Computed values

[RPBE] single cobalt adatom on nickel (111) subjected to 1.5% in-plane biaxial compression: nearest-neighbour distance to Ni at the saddle point for the most facile hop = 2.24 Å, adatom height at the transition state of the easiest hop, relative to the clean surface's outermost atom = 1.77 Å, q_Bader at the saddle point of the easiest hop = 0.21 e, adatom spin moment magnitude (Hirshfeld) at the lowest-barrier hopping saddle point = 2.24 μ_B
[DFT (PBEsol)] single Ni atom adsorbed on a two-monolayer pseudomorphic Ni film on Cu(100) (remark: the added element's arrangement is assumed): nearest-neighbour distance to Ni at the saddle point for the most facile hop = 2.17 Å, adatom height at the transition state of the easiest hop, relative to the clean surface's outermost atom = 1.59 Å, q_Bader at the saddle point of the easiest hop = 0.07 e, adatom spin moment magnitude (Hirshfeld) at the lowest-barrier hopping saddle point = 0.88 μ_B